Calculated properties

Task: estimate the r²SCAN result for Rh2CaTeO6 (R3, #146).
Answer: field gradient Vzz (Ca) 2.34 ×10²¹ V/m², field gradient's asymmetry (Ca) 0.00, quadrupole coupling size (Ca) 2.31 MHz, highest NQR line (Ca) 0.495 MHz, field gradient Vzz (Te) -25.4 ×10²¹ V/m² and field gradient's asymmetry (Te) 0.00

Q: What does r²SCAN+rVV10 give for Ca5GeSe6 (C2/m, #12)?
A: The field gradient Vzz (Ge) is -0.144 ×10²¹ V/m², the field gradient's asymmetry (Ge) is 0.21, the quadrupole coupling size (Ge) is 0.683 MHz and the highest NQR line (Ge) is 0.113 MHz.

Q: What does r²SCAN+rVV10 give for Nb3SeI6Cl (P3m1)?
A: The field gradient Vzz (Cl) is -8.01 ×10²¹ V/m², the field gradient's asymmetry (Cl) is 0.00, the quadrupole coupling size (Cl) is 15.8 MHz and the highest NQR line (Cl) is 7.91 MHz.

Task: estimate the r²SCAN result for Nb3FeS6 (P6322, #182).
Answer: field gradient Vzz (Fe) 11.1 ×10²¹ V/m², field gradient's asymmetry (Fe) 0.34, field gradient Vzz (S) 3.30 ×10²¹ V/m², field gradient's asymmetry (S) 0.44, quadrupole coupling size (S) 5.54 MHz and highest NQR line (S) 2.86 MHz

Q: What does r²SCAN give for SrNi2Si2 (Cmcm)?
A: The field gradient Vzz (Sr) is -6.18 ×10²¹ V/m², the field gradient's asymmetry (Sr) is 0.79, the quadrupole coupling size (Sr) is 45.6 MHz, the highest NQR line (Sr) is 7.20 MHz, the field gradient Vzz (Ni) is 2.78 ×10²¹ V/m² and the field gradient's asymmetry (Ni) is 0.12.

Task: estimate the r²SCAN+rVV10 result for C8H24Cl2CuN4O8 (P-1, #2).
Answer: field gradient Vzz (Cu) 5.30 ×10²¹ V/m², field gradient's asymmetry (Cu) 0.75, quadrupole coupling size (Cu) 28.2 MHz, highest NQR line (Cu) 15.4 MHz, field gradient Vzz (Cl) 0.52 ×10²¹ V/m² and field gradient's asymmetry (Cl) 1

Q: What does r²SCAN+rVV10 give for C22H12Cl2 (P21/c, #14)?
A: The field gradient Vzz (Cl) is 34.3 ×10²¹ V/m², the field gradient's asymmetry (Cl) is 0.18, the quadrupole coupling size (Cl) is 67.8 MHz and the highest NQR line (Cl) is 34.1 MHz.

Q: What does r²SCAN give for Ga5Zn2Mg (Immm, #71)?
A: The field gradient Vzz (Mg) is 0.65 ×10²¹ V/m², the field gradient's asymmetry (Mg) is 0.14, the quadrupole coupling size (Mg) is 3.12 MHz, the highest NQR line (Mg) is 0.933 MHz, the field gradient Vzz (Zn) is -2.82 ×10²¹ V/m² and the field gradient's asymmetry (Zn) is 0.75.